DFT results

r²SCAN gives tetragonal MgHf2Pt9 in P4/mmm a formation enthalpy of -1.00 eV per atom.
r²SCAN predicts that orthorhombic Mg2InGa6 in Immm has an In NQCC (absolute value) of 136 MHz and a position of the highest-frequency peak in the indium NQR spectrum of 21.5 MHz.
r2SCAN shifted to the HSE06 gap predicts that orthorhombic Cs4P2Se6·4H2O in Pnnm has a refractive index for 589 nm light polarised parallel to the a-axis of 2.01, a b-axis refractive index at 589 nm of 2.10 and a nc(589 nm) of 2.13.
r²SCAN predicts that triclinic RbSO4F in P-1 has a S NQCC (absolute value) of 13.1 MHz, a position of the highest-frequency peak in the sulfur NQR spectrum of 6.53 MHz, an EFG Vzz (F) of 47.7 ×10²¹ V/m² and an EFG asymmetry parameter η at the F site of 0.03.